r2SCAN run on Sm2TcAl3 [P6_3/mmc] finished: density = 6.57 g/cm³, energy above competing phases = -22 meV/atom, states at Fermi level = 0.43 per eV per atom
G0W0 with the Bethe-Salpeter equation (from r2SCAN) run on orthorhombic LiGaS2 finished: computed optical gap by G0W0 and the Bethe-Salpeter equation = 4.64 eV, energy of the lowest direct exciton by G0W0 and the Bethe-Salpeter equation = 4.64 eV, computed binding energy of the exciton that the optical gap counts = 0.26 eV; vs experimental value: band gap = 4.15 eV